- amorphous Al2O3 with 7.2 OH/nm², reaction O-H* + WCl5 → O-WCl4* + HCl at a full inhibitor layer of aniline (bound by aniline + OH* → C6H6N* + H2O; 4.5 per nm²), less one molecule per cell,, 1.11 nm² cell: r2SCAN+rVV10 (remark: not checked against measurements; a surface atom is drawn up, over an unknown barrier; one patch of a glass that a learned potential made; the slab has a lower form) reaction energy (from the separated reactants to the adsorbed products) 0.28 eV, reaction energy (from the separated reactants to the separated products) 0.65 eV
- alpha-quartz germanium dioxide, point defect Hf_Ge, in its lowest form at each charge: HSE (remark: the supercell may bias an open shell's anisotropy; not checked against measurements) transition level above the valence band top at a hydrostatic volume change of -1.5% (+1/0) 0.192 eV, transition level above the valence band top at a hydrostatic volume change of +1.5% (+1/0) 0.157 eV, transition level above the valence band top at -2% biaxial strain in the (001) plane (+1/0) 0.207 eV, transition level above the valence band top at +2% biaxial strain in the (001) plane (+1/0) 0.125 eV, transition level above the valence band top at -1% strain under uniaxial stress along [100] in the most favourable orientation (+1/0) 0.185 eV, transition level above the valence band top at +1% strain under uniaxial stress along [100] in the most favourable orientation (+1/0) 0.167 eV
- gaseous SiEtF2, name: ethyldifluorosilicon: r2SCAN-D4//ωB97X-D3(BJ) (remark: not checked against measurements) vertical ionization energy 8.70 eV, adiabatic ionization energy 7.61 eV, vertical electron affinity 0.74 eV, anion vertical detachment energy 1.94 eV
- NiSi2 [Fm-3m], free-standing 3.05 nm thick (110) film, 16 atomic layers, 300 K, current along [1-10]: r²SCAN (remark: not checked against measurements) ballistic conductance per width 16.4 G₀/nm, ballistic conductance per cross-sectional area 0.418 ×10¹⁵ S/m², ratio to the bulk's ballistic conductance per area 0.758, ratio to the bulk's conductivity (at the same constant relaxation time) 0.673